{"formula": "MAX-phase Ti₂GaN", "case": "+0.8% [11̄00] uniaxial strain", "xc": "DFT-PBEsol", "density of states within about 0.2 eV of the Fermi level [states/eV per atom]": 0.416, "energy relative to the unstrained cell [meV/atom]": 0.685, "uniaxial stress, positive in tension [GPa]": 2.128}